Q: What does DFT-PBEsol give for rhombohedral ordered Ge0.25Si0.75 (R3m, No. 160) ((0001) in-plane biaxial strain of +2.4%)?
A: The volume is 21.6 Å³/atom.